First-principles data

| Crystal | Space group | Functional | Volume [Å^3/atom] |
|---|---|---|---|
| ordered Al0.6Ga0.4As | Imm2 | DFT-HSE06 | 22.9 |
| AgBS2 | C2/c | HSE06+D3 | 19.7 |